Calculated properties

Q: What does MACE-MPA-0 (machine-learned potential) give for Sn₂BO₃Br (P321) (remark: without LO-TO splitting)?
A: The top optical phonon is 1106 cm-1.

Q: What does PBEsol give for InBN2 (P3m1) (remark: without LO-TO splitting)?
A: The top optical phonon is 1136 cm-1.

Task: estimate the MACE-MPA-0 (machine-learned potential) result for Ag4CoAl5 (P4/mmm) (remark: without LO-TO splitting).
Answer: top optical phonon 335 cm-1

Task: estimate the HSEsol result for MoRuCoAl (Pmmm) (remark: without LO-TO splitting).
Answer: top optical phonon 364 cm-1

Q: What does PET-MAD-S 1.6+D3(BJ) (machine-learned potential) give for Li₄HF₃ (Pm3̄m) (remark: without LO-TO splitting)?
A: The top optical phonon is 997 cm-1.

Task: estimate the r2SCAN result for B2 HfRu (+3% uniaxial strain along [111], other dimensions held) (remark: without LO-TO splitting).
Answer: top optical phonon 163 cm-1

Task: estimate the r2SCAN result for MgRuCo₂C (P4/mmm) (remark: without LO-TO splitting).
Answer: top optical phonon 579 cm-1

Q: What does LDA give for LiVPtZn (F-43m) (remark: without LO-TO splitting)?
A: The top optical phonon is 442 cm-1.

Q: What does PBEsol give for CdCoAl₄O₈ (F4̄3m) (remark: without LO-TO splitting)?
A: The top optical phonon is 812 cm-1.

Task: estimate the PET-OMat-S (machine-learned potential) result for ordered Sr₂.₅Ca₀.₅Al₂ (P4/mmm) (remark: without LO-TO splitting).
Answer: top optical phonon 175 cm-1

Task: estimate the HSE06 result for U₂CoC₂ (I4/mmm) (remark: without LO-TO splitting).
Answer: top optical phonon 712 cm-1

Q: What does PBEsol give for V₂Ir (I4/mmm) (remark: without LO-TO splitting)?
A: The top optical phonon is 358 cm-1.